Computed values

1. Hf₂PtSe₄Te₂, neutral tellurium vacancy (VTe) (next to 3 Hf) in a sheet, 27 atoms per supercell: HISS (remark: doubtful) ionisation energy 5.7 eV
2. monoclinic BaCa₃Al₈ in #8, zinc-on-aluminum substitution (ZnAl) (site 2 of 4), 1/24 substitution: HSE06 hybrid DFT density of states N(E) averaged over approximately E_F ± 0.4 eV 0.439 states/eV per atom
3. tetragonal CaPdAgSi₂(100) in #119, slab thickness = 4.2 Å: r2SCAN meta-GGA γ_surf 1.1 J/m²
4. orthorhombic RbLiBr₂(100) in #71, slab thickness = 8.5 Å: vdW-DF3-opt2 conduction band minimum below the vacuum level 2.5 eV
5. monoclinic Ga₃AlN₃As in #8, neutral antisite nitrogen on the arsenic sublattice (NAs), 32 atoms per supercell: HSE06 hybrid DFT density of states N(E) averaged over approximately E_F ± 0.4 eV 0.030 states/eV per atom
6. monoclinic TaTiSi₃C₅ in #8: PET-OMat-S (machine-learned potential) ΔH_f -0.1 eV per atom
7. V5Cr in P63/mmc: DFT-LDA calculated band-gap energy 0.0 eV
8. monoclinic TaWReS₆ in #8: rVV10 (remark: without LO-TO splitting) ω_max(Γ) 404 cm-1
9. hexagonal YNi₆Ge₆(10-11) in #191, slab thickness = 7.7 Å: HISS vacuum work function 4.8 eV
10. AuAlS2 in C2/c, (001) surface, 8.8 Å film: mTASK conduction band minimum below the vacuum level 2.6 eV
11. monoclinic VMoNbS₆ in #8: r2SCAN+D3(BJ) volume 18 Å³/atom
12. Ba4Zn in I4/m: PET-OMAD-S (machine-learned potential) volume 47 Å³/atom
13. trigonal TiSn₃S₆Se₂ in #164, neutral native titanium interstitial (Tiᵢ), 36 atoms per supercell: DFT-LDA calculated HOMO-LUMO gap 0.000 eV
14. InSb₅Se₄Te₅, neutral antisite indium on the tellurium sublattice (InTe) (site 3 of 5) in a sheet, 30-atom supercell, referenced to the pure elements: r2SCAN meta-GGA ΔE_f 1.5 eV
15. rhombohedral BaGdO₂ in #166: MS1 density of states N(E) averaged over approximately E_F ± 0.2 eV 0.300 states/eV per atom, average Fermi velocity 6.206 10⁵ m/s, spin polarization P close to the Fermi level -10.11 %, largest on-site spin moment 6.837 Bohr magnetons
16. orthorhombic NbW₃C₄ in #42: DFT-LDA (remark: doubtful: it includes the strain energy of another functional's geometry) ΔH_f -0.2 eV per atom
17. tetragonal Ti₂TaRh₃(110) in #123, slab thickness = 8.2 Å: HSE06 hybrid DFT vacuum work function 4.2 eV
18. monoclinic Hf₃ZrS₅Te₃ in #6, neutral sulfur vacancy (VS) (site 2 of 5), 24-atom supercell, referenced to the pure elements: PET-OMat-S (machine-learned potential) (remark: doubtful: it includes the strain energy of another functional's geometry) ΔE_f 3.6 eV
19. WIr2In in P4/mmm, (110) surface, 8.1 Å film: DFT-LDA (remark: doubtful) density of states N(E) averaged over approximately E_F ± 0.2 eV 0.744 states/eV per atom
20. cubic PdIn₂(111) in #225, slab thickness = 18.3 Å: GGA-PBEsol vacuum work function 4.1 eV
21. monoclinic Ni₄Au₃In₂ in #12: SOGGA volume 14 Å³/atom
22. TiTa2NbC4 in P4mm, Zr substituting for Ta (site 1 of 2), 1 in 8: HSE06 hybrid DFT density of states N(E) averaged over approximately E_F ± 0.4 eV 0.257 states/eV per atom
23. triclinic Pb₆TeSe₃Br₄ in #1: rev-vdW-DF2 (remark: doubtful: it includes the strain energy of another functional's geometry) enthalpy of mixing ΔH_mix from the C2/m end members Pb₃Te₂Br₂ and Pb₃Se₂Br₂ 4.210 meV per atom
24. monoclinic Cu₂Ag₄Au₂Al in #8: PET-OMat-S (machine-learned potential) volume 16 Å³/atom